Simulation summary

formula, symmetry, case, functional, remark, formation energy [eV per atom]
HfNb3O8, Immm, -, r2SCAN, -, -2.95
CsF6RbSn, "P-3m1, trigonal", "100% unlike-species pairs, P-3m1 ordering", PBE, doubtful: it includes the strain energy of another functional's geometry, -2.74
Al4CoNi3, "R3, rhombohedral", -, PBEsol, -, -0.58
ordered WSe1.25Te0.75, "Cm, monoclinic", -, PBE+D3(BJ), -, -0.36
S3TeTiW, "P3m1, trigonal", -, PBE, doubtful: it includes the strain energy of another functional's geometry, -0.83
CsGdMnSe3, "Cmcm, orthorhombic", -, PBE+U, -, -1.58
In3Ga2AlP6, C222, -, PET-OMAD-S (machine-learned potential), -, -0.31
AsCaClSr, "Pmmm, orthorhombic", -, PBEsol+D3(BJ), -, -1.70
NiAs-type NbS, "P63/mmc, hexagonal", -, PBEsol, -, -1.12
ordered NiGe0.5Si0.5, "P21, monoclinic", -, r2SCAN, doubtful: it includes the strain energy of another functional's geometry, -0.20
Bi2PbSi, "P3m1, trigonal", -, LAK, doubtful: it includes the strain energy of another functional's geometry, 0.50
Fe2MgScY4, "R-3m, rhombohedral", -, PBE, -, 0.19
PtTa4C4Sn, P3m1, -, PET-OMat-S (machine-learned potential), -, 0.05
AgAuSb2, "Cmmm, orthorhombic", -, r2SCAN, doubtful: it includes the strain energy of another functional's geometry, 0.29
Hf2Zr2CN3, R3m, -, r²SCAN+rVV10, doubtful: it includes the strain energy of another functional's geometry, -1.87
ErCo6Sn2Ge4, P6/mmm, -, PBE, -, -0.27
AuC2GaMn6, "P4/mmm, tetragonal", -, MACE-MPA-0 (machine-learned potential), -, -0.12
CoPdSi2, "P21/m, monoclinic", -, r²SCAN+rVV10, doubtful: it includes the strain energy of another functional's geometry, -0.47
S8SnTaW2, "Pmm2, orthorhombic", -, rev-vdW-DF2, doubtful: it includes the strain energy of another functional's geometry, -0.72
AsBInN, "R3m, rhombohedral", -, PBEsol, -, -0.11
PbGeMo2Te6, R3, -, r²SCAN+rVV10, doubtful: it includes the strain energy of another functional's geometry, -0.09
Ge2N4Si, "R3m, rhombohedral", -, PET-MAD-S 1.6 (machine-learned potential), -, -0.39
HgMg2Te3, "I-4m2, tetragonal", -, PBEsol, -, -0.59
In3Li5O4, "C2/m, monoclinic", -, SevenNet-0 (machine-learned potential), -, -1.21